Calculated properties

B₂Ir₅Sc₂W (P4/mbm, tetragonal); r²SCAN; calculated band gap with spin-orbit coupling: 0.00 eV
GdHg₂Lu (P4/mmm, tetragonal); r²SCAN; calculated band gap with spin-orbit coupling: 0.00 eV